Computed values

## the reaction Ir(hfac)(CO)2* → Ir(hfac)(CO)* + CO* on Ir(211) precovered with 7.7 O per nm², 1.82 nm² cell, hfac: hexafluoroacetylacetonate
rev-vdW-DF2 results
remark: the barrier may be far too high, as the path may not begin at the reactant's lowest pose
breaking Ir-C bond distance at the TS: 2.23 Å
magnitude of the imaginary frequency at the transition state in the rigid-slab approximation: 81 cm⁻¹
net adsorbate charge at the transition state from Bader analysis: -0.05 e
E_ZPE(TS) − E_ZPE(IS): -0.04 eV